First-principles data

ordered Al<sub>0.5</sub>In<sub>0.5</sub>N (space group P-4m2) / PBE (remark: doubtful: it includes the strain energy of another functional's geometry) / formation energy referenced to the F-43m phases of AlN and InN: 61.87 meV/atom